Pd3S (space group Cmcm), r2SCAN structure, axes b < c < a by DFT (PBEsol) -> ballistic conductance per unit area across the (111) plane 0.261 ×10¹⁵ S/m²
amorphous InGaZnO4, H atom (of a hydroxyl; nearest O at 0.998 and 1.64 Å; its O has Zn at 1.91 Å (which has 3 O), In at 2.11 Å (6 O), Zn at 2.40 Å (5 O)) at interstitial H (charge -1; as a hydroxyl; nearest metals Zn at 2.2 Å, Zn at 2.4 Å, In at 2.8 Å, Ga at 2.9 Å and Zn at 3.1 Å) by LAK on r²SCAN geometries (remark: such values missed their lab check, which had only other elements; a learned potential made the glass; metals trap two of the electrons, and in HSE06 such forms are almost never as stable as charge +1; includes a lasting rearrangement of the glass) -> ²H quadrupole coupling constant C_Q 0.195 MHz, EFG asymmetry parameter η 0.10
α-quartz SiO2, defect pair of a substitutional arsenic impurity at the silicon site and a substitutional carbon impurity at the silicon site, charge 0, spin 1/2, about C1 symmetry, nucleus: As with 4 O at 1.73 to 1.90 Å, part of the defect and with the most spin by r²SCAN on HSE06 geometries (remark: this charge is never the stable one; the isotropic part lacks core polarization; in a test radical the isotropic part was over 25% off the all-electron value) -> Fermi contact hyperfine constant of ⁷⁵As 3712 MHz, ⁷⁵As anisotropic hyperfine constant b (A∥ = a + 2b) 81.1 MHz
the reaction Rh(CH2CHCH2)(CO)2* → Rh(CH2CHCH)(CO)2* + H* on Si-terminated MnP-type RhSi(011) (axes b < a < c) by harmonic transition-state theory on optB88-vdW//rev-vdW-DF2 (remark: the same calculation in rev-vdW-DF2 missed its lab check on barriers; a lower path, on which other bonds change too, may exist) -> log10 k_f(200 °C) in s⁻¹ 0.8, log10 k_f(300 °C) in s⁻¹ 3.1, log10 k_f(400 °C) in s⁻¹ 4.7, common logarithm of the rate constant of the back reaction in s⁻¹ per site, at 300 °C and unit coverages 1.8, log10 of the reaction probability per incident gas molecule at 300 °C 0.0
gaseous tricarbonyl(1,3-cyclohexadiene)ruthenium (Ru(chd)(CO)3), C atom (bonded to O and Ru; one of 3 alike), isolated molecule by PBEsol ΔSCF on r²SCAN+rVV10 geometries (remark: its lab check passed, but lacked some of these elements) -> C 1s core-electron binding energy (CEBE) relative to vacuum after calibration to a single measured line 293.02 eV, C 1s core-level shift with respect to C bound to 4 H atoms in gaseous CH4 2.18 eV
Ru_i in amorphous HfAl2O5, charge -1, mean over cells' lowest sites by DFT (r2SCAN) (remark: a learned potential made the glass) -> Bader charge of Ru -0.36 e, net spin moment 1 Bohr magnetons
Ru (space group P63/mmc), interstitial boron, most stable site, B next to 6 Ru by DFT (r2SCAN) -> B vibrational energy ħω (lowest of three modes, frozen host lattice) 83 meV, second-lowest of the three local vibrational mode energies of B (host atoms fixed) 89 meV, ħω_max of the three B modes (fixed host) 89 meV
Ta2Be (space group I4/mcm), (111) top surface, current in that plane and perpendicular to [10-1], single crystal with fully diffuse surfaces by r²SCAN + a Boltzmann size-effect model (remark: not checked against measurements; its bulk resistivity comes from a calculation that missed its lab check) -> thin-film resistivity at 295 K and 5 nm thickness 48.3 μΩ·cm, thin-film resistivity at 295 K and 10 nm thickness 40.7 μΩ·cm, thin-film resistivity at 295 K and 20 nm thickness 37.0 μΩ·cm